SrTiF5 (C2/c) was studied in hybrid DFT (HSE06) (remark: without LO-TO splitting), where its top zone-centre optical mode equals 575 cm^-1. In4AlN2Sb3 (R3m) was studied in DFT-LDA (remark: doubtful: it includes the strain energy of another functional's geometry), where its E_form equals 0.11 eV/atom. Within DFT (r2SCAN), NaBiTi2O6 (Imm2) is found to have a directionally averaged hole effective mass (harmonic mean) of 1.398 m_e. Mg3STe2 (Imm2) was studied in r2SCAN+rVV10, where its E_form equals -1.22 eV/atom.